| formula | case | method | remark | result |
|---|---|---|---|---|
| BH3 adsorbed on Ru(0001) precovered with 1.3 hfac per nm² | 1.59 nm² cell, hfac: hexafluoroacetylacetonate | r²SCAN+rVV10//rev-vdW-DF2 | the same calculation in rev-vdW-DF2 missed its lab check on clean surfaces | adsorption energy, with more negative values meaning stronger binding -3.39 eV |
| RuF5 adsorbed on Al-terminated RuAl(100) precovered with 22.3 Ru per nm² | 1.07 nm² cell | optB88-vdW//rev-vdW-DF2 | the same calculation in rev-vdW-DF2 missed its lab check on clean surfaces; the layer rearranges into a lower form than its reference; an adsorbed state may be short-lived; it may split as it lands; the layer has a lower arrangement that the search missed; the layer is metastable | adsorption energy, with more negative values meaning stronger binding -6.23 eV; change in adsorption energy relative to the clean surface (positive = weaker binding) 2.97 eV |
| Ti(OiPr)4 adsorbed on bare Si0.5Ge0.5(100), with buckled dimers (p(2×2)) | intact molecule, surface coverage 0.41 nm^-2 | RPBE-D3//r²SCAN+rVV10 | the same calculation in r2SCAN+rVV10 missed its lab check; one random arrangement of the alloy | E_ad (negative values indicate attraction to the surface) -1.83 eV |
| H2 adsorbed on Mo(321) already carrying 2.7 CH2CHCH2 adsorbates per square nanometre | 1.11 nm² of surface per periodic cell | RPBE//rev-vdW-DF2 | the same calculation in rev-vdW-DF2 missed its lab check on clean surfaces | adsorption energy, with more negative values meaning stronger binding -0.04 eV |
| CF2 adsorbate on MgO(111) hydroxylated to 13.1 bridging OH per nm² | intact molecule, surface coverage 1.09 nm^-2 | rev-vdW-DF2//r²SCAN+rVV10 | not checked against measurements; at best metastable, as a reacted form is lower in r2SCAN+rVV10 | E_ad (negative values indicate attraction to the surface) -0.71 eV |
| Si2Cl6 adsorbed on the Si-terminated NbSi2(10-12) surface precovered with 13.7 Si atoms/nm² | 1.53 nm² of surface per periodic cell | r²SCAN+rVV10//rev-vdW-DF2 | the same calculation in rev-vdW-DF2 missed its lab check on clean surfaces; the layer has a lower arrangement that the search missed | adsorption energy, with more negative values meaning stronger binding -0.60 eV; change in adsorption energy relative to the clean surface (positive = weaker binding) -0.05 eV |
| HF on Ru/Si-terminated RuSi(110) (CsCl type) with 10.3 F/nm² precoverage | 0.97 nm² of surface per periodic cell | r²SCAN+rVV10//rev-vdW-DF2 | the same calculation in rev-vdW-DF2 missed its lab check on clean surfaces; the surface itself rearranges; the layer rearranges into a lower form than its reference; the layer has a lower arrangement that the search missed; the search may have missed a lower arrangement of the layer; may include a further rebuilding of the surface; the layer is metastable | adsorption energy, with more negative values meaning stronger binding -0.62 eV |
| Rh(acac)(CO)2 adsorbed on Rh(111) precovered with 11.4 Al per nm² | 1.57 nm² cell, acac: acetylacetonate | rev-vdW-DF2 | this method missed its lab check on clean surfaces; the surface itself rearranges; a bond is so stretched that an adsorbate may be little more than its pieces; it may split as it lands; the layer has a lower arrangement that the search missed; the search may have missed a lower arrangement of the layer | adsorption energy, with more negative values meaning stronger binding -4.15 eV |
| NH3 adsorbed on Ir(111) precovered with 1.9 hfac per nm² | 1.61 nm² cell, hfac: hexafluoroacetylacetonate | rev-vdW-DF2 | this method missed its lab check on clean surfaces | adsorption energy, with more negative values meaning stronger binding -1.49 eV |
| GaMe3 adsorbed on bare Nb(110) | coverage 0.81 per nm², intact | rev-vdW-DF2 | the same calculation in r2SCAN+rVV10 missed its lab check; at best metastable, as a reacted form is lower in r2SCAN+rVV10 | E_ad (negative values indicate attraction to the surface) -1.64 eV |
| OH adsorbed on bare monoclinic ZrO2(001) | coverage 0.93 per nm², intact | ωB97M-V//r²SCAN+rVV10 | not checked against measurements; the surface is metastable, as it has a lower form; a bond of the surface opens | E_ad (negative values indicate attraction to the surface) -2.40 eV |
| MoBr4 on CH3-precovered (6.5 nm⁻²) Si-terminated tetragonal MoSi2(112) | 1.24 nm² of surface per periodic cell | r²SCAN+rVV10//rev-vdW-DF2 | the same calculation in rev-vdW-DF2 missed its lab check on clean surfaces; the surface itself rearranges; the layer rearranges into a higher form than its reference, and a lower one may exist; an adsorbed state may be short-lived; the layer has a lower arrangement that the search missed; may include a further rebuilding of the surface | adsorption energy, with more negative values meaning stronger binding -0.12 eV |